With rVV10, we obtain for a sheet of C [R-3m] (4 layers) (remark: doubtful; without LO-TO splitting) a highest optical phonon frequency at Γ of 1552 cm⁻¹.
With PET-OMAD-S+D3(BJ) (machine-learned potential), we obtain for Sn2SSe3 [P2_1/m, No. 11] (remark: doubtful: it relaxed to a cell whose proportions differ from the given one's by over 8%; without LO-TO splitting) a highest optical phonon frequency at Γ of 295 cm⁻¹.
Calculations on AgAuSSe [R3m, No. 160] with PET-OMat-S (machine-learned potential) (remark: without LO-TO splitting) yield a highest optical phonon frequency at Γ of 254 cm⁻¹.
With SevenNet-l3i5 (machine-learned potential), we obtain for erbium tantalate [I-4m2, No. 119] (remark: without LO-TO splitting) a highest optical phonon frequency at Γ of 682 cm⁻¹.
With SevenNet-0 (machine-learned potential), we obtain for Sr2HfTiO6 [I4/m, No. 87] (remark: without LO-TO splitting) a highest optical phonon frequency at Γ of 793 cm⁻¹.
Calculations on Fe2CoNi [Imm2, No. 44] with PET-OMat-S (machine-learned potential) (remark: without LO-TO splitting) yield a highest optical phonon frequency at Γ of 297 cm⁻¹.
With PBEsol, we obtain for Sc2In2AlN5 [Imm2] (remark: without LO-TO splitting) a highest optical phonon frequency at Γ of 650 cm⁻¹.
Calculations on Hg2Zn3SeTe4 [Imm2, No. 44] with LDA (remark: without LO-TO splitting) yield a highest optical phonon frequency at Γ of 199 cm⁻¹.
With PET-MAD-S 1.6 (machine-learned potential), we obtain for HfTiN [Cmmm, No. 65] (remark: without LO-TO splitting) a highest optical phonon frequency at Γ of 602 cm⁻¹.
With PET-OMat-S (machine-learned potential), we obtain for La2PtAu [Amm2] (remark: without LO-TO splitting) a highest optical phonon frequency at Γ of 124 cm⁻¹.
Calculations on FeCoB2 [Amm2, No. 38] with SevenNet-0 (machine-learned potential) (remark: without LO-TO splitting) yield a highest optical phonon frequency at Γ of 687 cm⁻¹.
Calculations on PtCuAl4 [P4/mmm] with EAM (force field) (remark: without LO-TO splitting) yield a highest optical phonon frequency at Γ of 298 cm⁻¹.
With PET-MAD-S 1.6 (machine-learned potential), we obtain for PtPdGeSi [P21/m] (remark: without LO-TO splitting) a highest optical phonon frequency at Γ of 350 cm⁻¹.
Calculations on Mo3S4Se2 [Cm, No. 8] with MACE-MPA-0+D3(BJ) (machine-learned potential) (remark: without LO-TO splitting) yield a highest optical phonon frequency at Γ of 452 cm⁻¹.
With PET-OMAD-S (machine-learned potential), we obtain for SnSi2CGe2 [I-4m2, No. 119] (remark: without LO-TO splitting) a highest optical phonon frequency at Γ of 532 cm⁻¹.
Calculations on Ti2ZnSi [Pmmm, No. 47] with PET-OMat-S (machine-learned potential) (remark: without LO-TO splitting) yield a highest optical phonon frequency at Γ of 325 cm⁻¹.